Simulation summary

Crystal & Space group & Case & Method & Mean nearest-neighbour (NN) spacing [angstrom] & Minimum first-shell coordination distance d_min of As [angstrom] & Longest As–neighbour distance in the first coordination sphere [angstrom] \\
\hline
InGa2P2As & I-4m2 & +3.6% biaxial strain in the (001) plane, other dimensions held & r2SCAN meta-GGA & 2.486 & 2.511 & 2.511 \\